{"formula": "InGa2AlSb4", "sg": "C2/m", "xc": "MACE-MPA-0 (machine-learned potential)", "ΔE_f [eV/atom]": 0.0}
{"formula": "NbMoSi4C6", "sg": "Pmm2", "xc": "PBEsol", "remark": "without LO-TO splitting", "top zone-centre optical mode [1/cm]": 849}